Calculated properties

ScOCl (Pmmn), 2D slab, 2L / rVV10 / electron effective mass: 1.29 m_e
MoMgCaBaO$_{6}$ (F$\bar{4}$3m) / DFT (r2SCAN) (remark: doubtful) / hole mass (harmonic mean over directions): 1.425 m_e
Pd5Cu4 (I4/mmm), (101) surface, 13.4 Å film / WC / density of states within about 0.2 eV of the Fermi level: 0.905 states/eV per atom
Rh$_{2}$YB$_{2}$C(100) surface (I4/mmm), film 3.7 angstroms in thickness / r2SCAN+SOC (remark: doubtful: it includes the strain energy of another functional's geometry) / surface energy: 2.0 J/m2
Ta$_{2}$Ge (I4/mcm), neutral interstitial N atom (N$_{\mathrm{i}}$), 24-atom supercell, Ta-rich conditions / vdW-DF-C09 (remark: doubtful: it includes the strain energy of another functional's geometry) / formation energy: -1.3 eV
RaSrHfSnO6 (No. 216), Y on the Ra site, 1 in 4 / hybrid DFT (HSE06) / computed widest gap near the Fermi level: 5.280 eV / computed gap between filled and empty levels: 0.000 eV
In4GaAl2As7 (Cm), Sb substituting for As (site 3 of 7), 1 in 21 / hybrid DFT (HSE06) (remark: doubtful: it includes the strain energy of another functional's geometry) / substitution energy: 0.5 eV
FeRbO$_{6}$I (P312) / CHGNet 0.3.0+D3(BJ) (machine-learned potential) / bulk modulus: 45 GPa
Fe2Pt3 (Fdd2), (100) surface, 4.6 Å film / PBEsol+DMFT / largest lasting moment of a d shell in the paramagnet: 2.942 μB / largest instantaneous moment of a d shell: 3.077 μB
reidite (ZrSiO$_{4}$) (I4$_{1}$/a) / GW (G0W0 from HSE06) / computed widest gap near the Fermi level: 6.780 eV / computed gap between filled and empty levels: 6.780 eV [measured: ZrSiO4 (amorphous): band gap 6.0 eV]
CuNi$_{3}$Ti$_{2}$(11$\bar{2}$0) surface (P$\bar{3}$m1), film 4.1 angstroms in thickness / hybrid DFT (HSE06) / density of states within about 0.2 eV of the Fermi level: 0.529 states/eV per atom
Pb10TeSSe8 (P-1) / LAK (remark: doubtful: it includes the strain energy of another functional's geometry) / energy of mixing from Pb5SSe4 and Pb5TeSe4 in the C2/m structure: 3.727 meV/atom
Pr$_{2}$NBi (P4/nmm) / hybrid DFT (HSE06) / density of states within about 0.2 eV of the Fermi level: 0.089 states/eV per atom / spin polarisation near the Fermi level: 80.27 % / largest spin moment on one atom: 1.940 μB
ordered YSc$_{0.5}$Al$_{0.5}$N$_{2}$(010) surface (C2/m), film 6.5 angstroms in thickness / PET-MAD-S 1.6+D3(BJ) (machine-learned potential) (remark: doubtful: the cells may differ in a second way, such as a distortion that only some of them made, so their differences needn't come from the stated change) / surface energy: 2.2 J/m2
AlCu$_{3}$ (P6$_{3}$/mmc), neutral Cu vacancy defect (Vac$_{\mathrm{Cu}}$), simulation box of 24 atoms / DFT (LDA) (remark: doubtful) / density of states within about 0.4 eV of the Fermi level: 0.315 states/eV per atom
kesterite-type ZnCu$_{2}$GeS$_{4}$, Zn-site Ir (Ir$_{\mathrm{Zn}}$), substitution level 1/4 / DFT (PBEsol) / net spin moment of the cell: 1.028 μB / largest spin moment on one atom: 0.417 μB